compound, space group, method, remark, ΔH_f [eV atom⁻¹]
La2PAs, "R-3m, no. 166", r2SCAN, -, -1.84
ZnTi3N, "P6_3/mmc, no. 194", LDA, -, -1.00
ZrY2LaO, "P4/mmm, no. 123", SCAN+rVV10, -, -1.25
CuRu2Sc3, "P4/mmm, no. 123", LDA, doubtful: it includes the strain energy of another functional's geometry, -0.49
K4H2SeSI2, "Pm, no. 6", TM, -, -1.15
ZnCu6Au, "P4/mmm, no. 123", PBEsol, -, -0.05
NaKAuAs, Ama2, optB88-vdW, -, -0.53
AlRh2Si, P4/mmm, rSCAN, -, -0.83
CaPdAuP2, I-4m2, PET-OMat-S (machine-learned potential), -, -0.64
Ag2Ta, "Cmcm, no. 63", HSE06, -, 0.47
Mg2SeBr2, "P-3m1, no. 164", r2SCAN+D4, -, -1.74
InRb2CsI6, "R3, no. 146", r2SCAN, -, -1.42
RhKTe2, "R-3m, no. 166", HSE06, -, -0.82
In6Rh, "P4/mmm, no. 123", HSE06, doubtful: it includes the strain energy of another functional's geometry, -0.17
GaAlIn2O6, "Cm, no. 8", LDA, doubtful: it includes the strain energy of another functional's geometry, -2.19
Ru5Cr, "Cmmm, no. 65", PET-OMat-S (machine-learned potential), -, 0.12
LaBaSi2Ge2, "P-3m1, no. 164", r2SCAN, -, -0.58
Ge4SeTe3, "Cmmm, no. 65", PBEsol, -, -0.12
AgNi3Al4, Cmmm, LAK, -, -0.41
In6PSb5, "Pmm2, no. 25", r2SCAN+D4+SOC, doubtful: it includes the strain energy of another functional's geometry, -0.22
Cs4Br3I, "Cmmm, no. 65", PET-OMAD-S (machine-learned potential), -, -1.83
Mg3Ir2Fe, "P4/mmm, no. 123", BLYP, not the ground state; doubtful: it includes the strain energy of another functional's geometry, -0.27
Ga2TeSe, "Pm, no. 6", PET-OMAD-S+D3(BJ) (machine-learned potential), -, -0.37
Lu4SnC2Bi, "P-6m2, no. 187", PET-OMat-S (machine-learned potential), -, -0.64
Pt2SeS, "Fmmm, no. 69", PET-OMAD-S (machine-learned potential), -, -0.35
Cs2TlVSe4, I-42m, PBEsol, -, -0.87
TeAsF, "P3m1, no. 156", LDA, -, -0.90
Bi3Al2Ga, "Imm2, no. 44", r2SCAN, -, -0.01
NbTaK2O6, "Cm, no. 8", PBEsol, -, -2.70
CsZnBiF6, P312, r2SCAN, -, -2.65
TiTaW2Mo4, P4/mmm, AM05, -, -0.13
InAl3Se8, "Cm, no. 8", rVV10, -, -0.52